{"formula": "h-boron nitride", "sg": "P63/mmc", "case": "ruthenium at the boron position", "xc": "HSE06", "distance from the Ru atom to its nearest neighbour, N (charge -2) [Å]": 1.98, "displacement of the Ru atom from the lattice site (charge -2) [Å]": 1.07, "distance from the Ru atom to its nearest neighbour, N (charge -3) [Å]": 2.00, "displacement of the Ru atom from the lattice site (charge -3) [Å]": 0.99}
{"formula": "ScAl7N8", "sg": "Cm", "case": "Ru on Al's site, an ordered alloy, on the 2a site with 4 N neighbours at a mean 1.91 Å", "xc": "r2SCAN", "distance from the Ru atom to its nearest neighbour, N (charge 0) [Å]": 2.02, "displacement of the Ru atom from the lattice site (charge 0) [Å]": 0.35, "distance from the Ru atom to its nearest neighbour, N (charge -2) [Å]": 2.17, "displacement of the Ru atom from the lattice site (charge -2) [Å]": 0.31, "distance from the Ru atom to its nearest neighbour, N (charge -3) [Å]": 2.08, "displacement of the Ru atom from the lattice site (charge -3) [Å]": 0.50}
{"formula": "Al7InN8", "sg": "Cm", "case": "ruthenium at the indium position, ordered alloy", "xc": "DD-RSH-CAM", "distance from the Ru atom to its nearest neighbour, N (charge 0) [Å]": 2.00, "displacement of the Ru atom from the lattice site (charge 0) [Å]": 0.13, "distance from the Ru atom to its nearest neighbour, N (charge -1) [Å]": 2.07, "displacement of the Ru atom from the lattice site (charge -1) [Å]": 0.18, "distance from the Ru atom to its nearest neighbour, N (charge -2) [Å]": 2.15, "displacement of the Ru atom from the lattice site (charge -2) [Å]": 0.24}
{"formula": "anosovite-type tantalum(V) nitride", "case": "ruthenium at the tantalum position, 8f Wyckoff site, 6 N neighbours, mean distance 2.09 Å", "xc": "DD-RSH-CAM", "distance from the Ru atom to its nearest neighbour, N (charge -2) [Å]": 2.05, "displacement of the Ru atom from the lattice site (charge -2) [Å]": 0.11}
{"formula": "Al7BN8", "sg": "Cm", "case": "ruthenium at the boron position, ordered alloy", "xc": "DD-RSH-CAM", "distance from the Ru atom to its nearest neighbour, N (charge +3) [Å]": 1.84, "displacement of the Ru atom from the lattice site (charge +3) [Å]": 0.15, "distance from the Ru atom to its nearest neighbour, N (charge +2) [Å]": 1.85, "displacement of the Ru atom from the lattice site (charge +2) [Å]": 0.22, "distance from the Ru atom to its nearest neighbour, N (charge +1) [Å]": 1.94, "displacement of the Ru atom from the lattice site (charge +1) [Å]": 0.24}
{"formula": "Si2ON2", "sg": "Cmc21", "case": "Ru on Si's site", "xc": "r2SCAN", "distance from the Ru atom to its nearest neighbour, N (charge -3) [Å]": 2.01, "displacement of the Ru atom from the lattice site (charge -3) [Å]": 0.64, "distance from the Ru atom to its nearest neighbour, N (charge -4) [Å]": 2.06, "displacement of the Ru atom from the lattice site (charge -4) [Å]": 0.68}